First-principles data

- Ga<sub>2</sub>CO (space group P3m1), (11-20)-oriented surface, 5.0 Å thick layer: PW91 density of states within about 0.2 eV of the Fermi level 0.149 states/eV per atom
- CuAl<sub>6</sub> (space group C2/m), (100)-oriented surface, 13.3 Å thick layer: PET-OMAD-S (machine-learned potential) surface energy 1.09 J/m2